Relaxed structures from a DFT study of interstitial Be at the In core of the 30° Shockley partial in InP (F-43m)

They can include metastable forms and reference structures, such as a clean host or a free molecule. Learned potentials proposed many of the starting structures, and made any amorphous part.

The defect in the dipole's cell (BeIn288P288, charge +2), relaxed in r2SCAN:
577
Lattice="22.3452 -20.4671 0.9988 21.172 20.4671 -0.9253 0 0 16.707" pbc="T T T"
P 13.01 9.789 -0.406
In 27.545 7.231 -0.255
P 27.513 9.781 -0.255
In 15.441 10.626 -0.276
In 29.908 10.649 -0.337
P 17.895 6.389 -0.233
P 25.144 6.374 -0.202
In 20.311 7.23 -0.199
P 20.286 9.783 -0.209
In 22.699 10.63 -0.204
P 15.475 13.189 -0.246
P 22.702 13.185 -0.161
In 17.901 14.041 -0.17
In 25.107 14.039 -0.196
P 17.974 16.599 -0.071
P 25.132 16.593 -0.111
In 20.398 17.47 -0.052
In 15.855 0.443 0.028
P 13.52 -0.479 0.138
In 13.546 -3.033 0.293
P 30.539 -7.212 0.406
P 33.027 -3.768 0.429
In 27.922 -3.108 0.356
In 11.177 -6.565 0.487
In 32.981 -6.356 0.5
P 11.226 -4.05 0.496
P 8.737 -7.28 0.623
In 6.348 -3.004 0.742
In 35.48 -2.92 0.867
P 6.394 -0.44 0.875
In 4.061 0.47 0.997
P 42.962 -0.438 1.103
In 40.57 0.426 1.171
P 4.408 3.005 1.249
P 35.637 -0.392 1.293
In 6.859 3.833 1.307
P 6.921 6.392 1.421
In 35.936 3.894 1.53
P 9.975 -0.636 1.633
P 35.971 6.441 1.564
In 9.359 7.204 1.614
P 11.89 2.924 1.715
P 33.526 3.129 1.704
In 31.15 7.299 1.713
P 31.131 9.84 1.735
In 11.802 10.658 1.668
In 14.3 3.826 1.838
P 14.244 6.384 1.76
P 28.76 6.408 1.833
In 16.669 7.228 1.846
P 16.657 9.785 1.823
In 26.311 10.633 1.84
P 26.449 2.939 1.913
P 19.18 2.976 1.942
In 28.822 3.864 1.922
P 21.524 6.378 1.895
In 23.933 7.225 1.886
P 23.905 9.778 1.881
In 19.077 10.632 1.879
P 19.096 13.19 1.922
P 26.306 13.186 1.878
In 21.511 14.045 1.937
P 31.299 -0.455 2.035
In 21.587 3.827 1.955
P 21.57 16.602 2.034
In 23.981 17.47 2.004
P 24.199 -0.456 2.064
In 12.243 0.412 2.141
In 19.34 0.429 2.122
In 26.594 0.392 2.054
P 16.944 -0.427 2.178
P 19.529 -17.482 2.303
In 21.938 -16.621 2.255
P 22.004 -14.063 2.338
In 24.42 -13.218 2.344
In 21.986 -6.4 2.344
P 21.914 -3.843 2.261
In 17.096 -2.979 2.297
In 24.316 -3.005 2.287
In 17.204 -13.19 2.403
P 24.441 -10.656 2.374
P 17.201 -10.638 2.43
In 19.608 -9.796 2.379
In 26.861 -9.824 2.423
P 26.852 -7.259 2.392
P 19.579 -7.24 2.359
In 14.751 -6.402 2.449
P 29.254 -3.872 2.402
P 14.706 -3.846 2.408
In 31.668 -2.964 2.421
In 33.551 0.673 2.366
In 29.275 -6.437 2.49
In 9.962 -3.101 2.479
P 31.728 -10.681 2.56
In 12.377 -9.814 2.571
P 12.356 -7.266 2.612
P 34.176 -7.23 2.616
In 7.533 -6.432 2.72
In 36.615 -6.408 2.833
P 7.56 -3.882 2.779
In 7.825 0.43 2.805
P 36.679 -3.848 2.937
In 39.127 -3.009 3.028
P 2.974 -0.437 3.104
P 39.382 -0.461 3.247
In 0.586 0.435 3.166
In 37.001 0.379 3.366
P 8.134 2.931 3.379
P 37.102 2.961 3.581
In 10.591 3.725 3.743
P 10.583 6.312 3.726
In 34.78 7.277 3.67
In 32.391 4 3.82
P 32.348 6.522 3.802
In 13.001 7.208 3.832
P 13.009 9.783 3.775
In 29.926 10.664 3.836
P 17.887 6.374 3.945
In 27.551 7.253 3.924
P 27.523 9.802 3.921
In 15.436 10.631 3.902
P 15.463 13.195 3.934
P 15.524 2.971 3.963
P 22.819 2.966 4.04
P 30.043 2.978 3.974
In 17.948 3.819 4.016
In 25.221 3.806 4.009
P 25.158 6.363 3.96
In 20.305 7.224 3.979
P 20.288 9.78 3.967
In 22.702 10.634 3.972
P 22.718 13.192 4.014
In 17.889 14.039 4.014
In 25.126 14.055 3.981
In 30.14 0.41 4.143
P 17.953 16.596 4.123
P 25.193 16.616 4.064
In 20.374 17.464 4.132
P 27.76 -0.469 4.163
P 20.591 -0.439 4.186
In 15.656 0.427 4.229
In 22.982 0.419 4.156
P 23.13 -17.474 4.341
In 25.551 -16.615 4.345
In 20.708 -2.99 4.345
In 18.324 -16.626 4.403
P 25.628 -14.057 4.437
In 20.798 -13.211 4.433
P 23.203 -7.248 4.437
P 25.56 -3.856 4.377
P 18.312 -3.841 4.378
In 27.973 -3.011 4.444
P 13.219 -0.433 4.367
P 18.39 -14.065 4.478
In 28.052 -13.217 4.503
P 20.811 -10.651 4.465
P 28.091 -10.652 4.52
In 16.003 -9.797 4.529
In 23.223 -9.808 4.46
P 15.973 -7.246 4.52
In 18.373 -6.395 4.45
In 25.618 -6.416 4.47
In 13.473 -2.984 4.475
P 13.603 -10.651 4.626
In 30.52 -9.815 4.636
P 30.542 -7.238 4.583
P 32.999 -3.734 4.557
In 11.114 -6.356 4.674
In 32.96 -6.324 4.669
P 11.057 -3.766 4.69
P 8.733 -7.253 4.8
In 6.436 -2.997 4.91
In 35.474 -2.968 5.027
P 6.738 -0.437 4.999
In 4.293 0.427 5.14
In 33.615 0.665 5.162
P 42.886 -0.444 5.299
In 40.501 0.429 5.383
P 4.445 2.982 5.416
P 35.851 -0.472 5.496
In 6.883 3.814 5.465
P 6.933 6.378 5.586
In 35.962 3.903 5.685
P 35.98 6.448 5.746
In 9.364 7.198 5.787
In 11.798 10.667 5.841
P 11.838 2.89 5.924
P 33.571 3.112 5.877
P 14.23 6.359 5.943
In 31.141 7.306 5.907
P 31.129 9.845 5.917
In 14.271 3.794 6.027
In 28.811 3.849 6.032
P 28.757 6.401 6.001
In 16.657 7.214 6.021
In 23.939 7.216 6.049
P 16.652 9.775 5.996
In 26.308 10.628 6.018
P 19.191 2.974 6.112
P 26.421 2.97 6.108
In 21.599 3.822 6.123
P 21.528 6.373 6.066
P 23.905 9.77 6.052
In 19.074 10.624 6.053
P 19.1 13.183 6.094
P 26.299 13.179 6.061
In 21.514 14.043 6.108
P 31.488 -0.382 6.197
In 19.361 0.426 6.247
In 26.521 0.421 6.223
P 21.58 16.601 6.198
In 23.989 17.479 6.162
P 24.143 -0.45 6.273
P 16.969 -0.437 6.271
In 21.925 -16.617 6.435
P 21.918 -3.843 6.444
In 24.322 -2.999 6.445
P 19.514 -17.48 6.483
P 22 -14.059 6.517
In 24.414 -13.205 6.522
P 24.444 -10.645 6.55
P 19.577 -7.239 6.543
In 21.985 -6.399 6.521
P 14.706 -3.856 6.534
P 29.267 -3.826 6.533
In 17.095 -2.988 6.452
In 17.212 -13.186 6.579
P 17.202 -10.634 6.615
In 19.61 -9.795 6.559
In 26.865 -9.808 6.598
P 26.865 -7.243 6.563
In 14.756 -6.41 6.607
In 29.287 -6.394 6.642
In 31.686 -2.91 6.578
In 12.1 0.405 6.563
P 31.732 -10.691 6.74
In 12.376 -9.82 6.706
P 12.359 -7.274 6.701
P 34.166 -7.222 6.782
In 7.528 -6.448 6.909
In 9.926 -3.1 6.919
In 36.604 -6.408 7.021
P 7.528 -3.902 7.001
P 36.653 -3.849 7.132
In 39.096 -2.995 7.214
P 3.006 -0.426 7.195
In 7.681 0.448 7.232
In 0.61 0.436 7.287
P 39.313 -0.444 7.473
In 36.93 0.457 7.614
P 8.091 2.968 7.582
P 9.932 -0.627 7.743
P 37.103 3.008 7.769
In 34.766 7.287 7.844
In 10.56 3.746 7.942
P 10.575 6.327 7.91
P 13.008 9.789 7.948
In 32.367 3.916 7.961
P 32.355 6.462 7.967
In 12.997 7.214 8.008
In 29.909 10.648 8.017
P 15.555 2.975 8.135
P 29.999 3.011 8.128
P 17.897 6.386 8.119
P 25.142 6.378 8.145
In 27.545 7.232 8.095
P 20.288 9.779 8.143
P 27.513 9.782 8.098
In 15.44 10.626 8.078
In 22.701 10.625 8.145
P 15.473 13.189 8.106
In 30.15 0.47 8.182
P 22.807 2.969 8.225
In 17.967 3.835 8.185
In 25.206 3.829 8.19
In 20.314 7.226 8.151
P 22.703 13.181 8.191
In 17.899 14.039 8.184
In 25.107 14.038 8.158
P 25.133 16.592 8.243
P 27.77 -0.439 8.294
In 22.92 0.419 8.343
P 17.973 16.597 8.28
In 20.397 17.47 8.302
P 20.525 -0.435 8.376
In 15.859 0.442 8.379
P 23.138 -17.475 8.508
In 25.561 -16.617 8.504
P 25.568 -3.844 8.543
In 20.689 -2.986 8.515
P 13.522 -0.478 8.49
In 18.337 -16.617 8.59
P 25.631 -14.059 8.602
In 20.801 -13.208 8.614
P 20.816 -10.649 8.642
In 23.228 -9.805 8.636
P 23.21 -7.245 8.611
In 18.358 -6.392 8.628
In 25.622 -6.403 8.631
P 18.288 -3.835 8.556
In 13.546 -3.033 8.647
In 27.979 -2.981 8.565
P 18.393 -14.059 8.658
In 28.059 -13.229 8.669
P 28.091 -10.66 8.692
In 15.985 -9.793 8.707
P 15.952 -7.238 8.702
P 30.532 -7.234 8.748
P 32.979 -3.747 8.727
P 13.575 -10.627 8.804
In 30.516 -9.812 8.806
In 11.177 -6.565 8.841
In 32.952 -6.332 8.839
P 11.226 -4.05 8.85
P 8.738 -7.28 8.977
In 6.349 -3.004 9.095
In 35.425 -2.938 9.204
P 6.396 -0.441 9.229
In 4.062 0.47 9.352
P 42.958 -0.439 9.464
In 40.565 0.426 9.535
P 35.621 -0.405 9.645
P 4.409 3.006 9.604
In 6.86 3.834 9.662
P 6.922 6.394 9.777
In 35.939 3.889 9.878
P 35.969 6.436 9.917
P 9.977 -0.635 9.986
In 9.359 7.209 9.974
In 11.8 10.666 10.019
P 11.893 2.924 10.069
P 33.523 3.133 10.057
P 14.246 6.383 10.113
In 31.148 7.294 10.06
P 31.131 9.836 10.089
In 14.303 3.826 10.191
In 28.812 3.851 10.222
P 21.525 6.377 10.248
P 28.761 6.401 10.18
In 16.671 7.226 10.198
In 23.933 7.228 10.235
P 16.658 9.784 10.175
P 23.905 9.78 10.233
In 19.079 10.63 10.23
In 26.311 10.633 10.193
P 26.307 13.186 10.232
P 31.238 -0.472 10.301
In 26.529 0.437 10.341
P 19.181 2.975 10.295
P 26.419 2.983 10.285
In 21.588 3.826 10.303
P 19.098 13.188 10.274
In 21.513 14.042 10.289
P 24.151 -0.443 10.433
P 21.572 16.6 10.385
In 23.982 17.47 10.357
P 16.943 -0.428 10.531
In 12.246 0.412 10.494
In 19.339 0.428 10.473
In 21.938 -16.62 10.61
P 21.915 -3.842 10.61
In 17.096 -2.98 10.649
In 24.315 -2.991 10.596
In 33.477 0.649 10.572
P 19.528 -17.483 10.662
P 22.004 -14.062 10.693
In 24.42 -13.216 10.697
P 24.442 -10.654 10.726
In 19.607 -9.797 10.731
P 26.849 -7.254 10.733
P 19.579 -7.241 10.712
In 21.986 -6.398 10.689
P 29.23 -3.849 10.686
In 31.645 -2.965 10.739
In 17.202 -13.193 10.755
P 17.2 -10.64 10.783
In 26.86 -9.818 10.767
In 14.75 -6.403 10.803
In 29.264 -6.41 10.802
P 14.706 -3.847 10.762
In 9.963 -3.1 10.832
P 31.726 -10.674 10.922
In 12.376 -9.816 10.923
P 12.356 -7.267 10.966
P 34.17 -7.22 10.953
In 7.534 -6.431 11.073
P 7.561 -3.881 11.133
In 36.611 -6.408 11.183
In 7.827 0.431 11.159
P 36.673 -3.846 11.268
In 39.123 -3.009 11.374
P 2.976 -0.437 11.459
In 0.589 0.437 11.521
P 39.353 -0.458 11.605
In 36.967 0.378 11.726
P 8.136 2.933 11.732
P 37.094 2.958 11.937
In 34.78 7.274 12.022
In 10.593 3.726 12.097
P 10.586 6.313 12.081
P 13.011 9.786 12.124
In 32.391 3.998 12.177
P 32.348 6.518 12.153
In 13.004 7.21 12.184
In 29.926 10.665 12.187
P 15.525 2.971 12.317
P 30.031 3.006 12.31
P 17.889 6.374 12.299
P 25.151 6.386 12.323
In 20.306 7.224 12.332
In 27.551 7.25 12.268
P 20.289 9.78 12.32
P 27.524 9.8 12.273
In 15.439 10.632 12.254
In 22.702 10.634 12.326
P 15.464 13.197 12.283
In 25.127 14.054 12.334
In 30.071 0.456 12.356
P 22.809 2.974 12.402
In 17.95 3.818 12.369
In 25.202 3.836 12.363
P 22.718 13.192 12.368
In 17.892 14.039 12.364
P 25.193 16.615 12.417
P 20.575 -0.439 12.549
P 27.7 -0.432 12.475
In 22.958 0.427 12.514
P 17.953 16.597 12.469
In 20.375 17.464 12.482
In 15.657 0.426 12.583
P 23.133 -17.472 12.696
In 25.554 -16.611 12.699
P 25.534 -3.852 12.717
P 18.312 -3.843 12.731
In 20.707 -2.99 12.692
In 27.918 -2.979 12.668
P 13.22 -0.434 12.721
In 18.32 -16.628 12.759
P 18.386 -14.067 12.832
P 25.631 -14.051 12.79
In 20.796 -13.212 12.787
P 20.81 -10.651 12.819
In 23.223 -9.807 12.81
P 23.202 -7.246 12.788
In 18.373 -6.397 12.803
In 25.615 -6.412 12.8
In 13.473 -2.985 12.829
In 28.055 -13.209 12.856
P 28.092 -10.638 12.871
In 16.002 -9.799 12.883
P 15.973 -7.248 12.874
P 30.536 -7.19 12.922
P 33.024 -3.731 12.87
P 13.602 -10.654 12.979
In 30.517 -9.791 12.99
In 11.114 -6.356 13.027
In 32.976 -6.327 13.016
P 11.057 -3.765 13.044
P 8.733 -7.252 13.153
In 6.436 -2.996 13.263
In 35.507 -2.971 13.372
P 6.74 -0.436 13.352
In 33.565 0.652 13.384
In 4.296 0.429 13.493
P 42.882 -0.443 13.648
In 40.497 0.431 13.731
P 4.447 2.985 13.769
In 6.885 3.817 13.818
P 35.793 -0.468 13.862
P 6.934 6.383 13.938
In 35.939 3.879 14.042
P 35.967 6.429 14.099
In 9.365 7.205 14.138
P 33.539 3.065 14.239
In 11.804 10.664 14.192
P 11.84 2.889 14.276
P 14.231 6.36 14.295
In 31.142 7.311 14.255
P 16.653 9.776 14.349
P 31.128 9.848 14.268
In 14.271 3.795 14.38
In 28.797 3.858 14.369
P 21.526 6.378 14.425
P 28.757 6.406 14.353
In 16.658 7.215 14.374
In 23.934 7.225 14.413
P 23.904 9.777 14.411
In 19.075 10.625 14.406
In 26.309 10.627 14.37
P 19.1 13.184 14.446
P 26.3 13.178 14.415
In 26.5 0.446 14.542
P 19.187 2.976 14.471
P 26.412 2.985 14.464
In 21.593 3.827 14.482
In 21.515 14.044 14.461
In 23.988 17.48 14.514
P 31.222 -0.477 14.582
P 16.966 -0.437 14.629
P 24.138 -0.444 14.635
In 19.355 0.428 14.611
P 21.579 16.602 14.55
P 19.515 -17.479 14.836
In 21.927 -16.613 14.788
P 21.914 -3.843 14.798
In 17.096 -2.988 14.806
In 24.312 -2.989 14.785
P 22.003 -14.053 14.87
In 17.201 -13.197 14.932
In 24.418 -13.197 14.875
P 24.451 -10.633 14.903
In 19.606 -9.799 14.912
P 19.576 -7.241 14.897
P 26.861 -7.212 14.915
In 21.984 -6.401 14.872
P 14.707 -3.856 14.888
P 29.262 -3.683 14.883
In 12.1 0.404 14.916
P 17.198 -10.642 14.968
In 26.874 -9.797 14.95
In 14.756 -6.41 14.96
In 29.292 -6.43 15.004
In 31.851 -3 14.97
P 31.732 -10.679 15.088
In 12.377 -9.819 15.059
P 12.359 -7.273 15.054
P 34.174 -7.221 15.133
Be 29.377 -1.505 15.142
In 7.527 -6.447 15.262
In 9.926 -3.1 15.272
In 36.615 -6.408 15.373
P 7.528 -3.901 15.354
P 36.665 -3.849 15.486
P 3.006 -0.425 15.545
In 39.108 -2.993 15.564
In 0.612 0.437 15.634
In 7.681 0.448 15.585
P 39.305 -0.44 15.817
P 8.091 2.968 15.935
In 36.922 0.464 15.967
P 9.931 -0.627 16.096
P 37.098 3.012 16.124
In 34.774 7.294 16.199
In 10.56 3.745 16.293
In 32.391 3.944 16.329
P 10.576 6.327 16.258
P 32.359 6.482 16.318
In 12.998 7.213 16.361
P 27.894 -0.522 16.536
P 15.553 2.976 16.49
P 29.998 3.09 16.493
In 17.963 3.838 16.541
P 22.807 2.971 16.583
In 25.205 3.825 16.554
P 20.533 -0.433 16.735
In 22.926 0.424 16.709
In 30.264 0.615 16.724
P 23.139 -17.473 16.859
In 18.334 -16.615 16.941
In 25.562 -16.614 16.856
P 25.52 -3.864 16.901
P 18.29 -3.833 16.91
In 20.691 -2.984 16.873
P 18.391 -14.058 17.011
P 25.633 -14.055 16.955
In 20.8 -13.208 16.966
In 28.061 -13.225 17.021
P 28.092 -10.652 17.045
P 20.814 -10.65 16.995
In 23.226 -9.81 16.992
P 23.202 -7.25 16.966
In 18.36 -6.39 16.982
In 25.614 -6.427 17.006
In 15.988 -9.791 17.061
P 15.954 -7.236 17.055
P 13.577 -10.621 17.156
In 30.517 -9.81 17.156
